First-principles data

## Ag2ZnGa3 [No. 25]
DFT-r2SCAN results
Vzz(Zn): -2.87 ×10²¹ V/m²
quadrupole asymmetry parameter for zinc: 0.16
magnitude of e²qQ/h at the Zn site: 8.45 MHz
highest ν_NQR(Zn): 2.52 MHz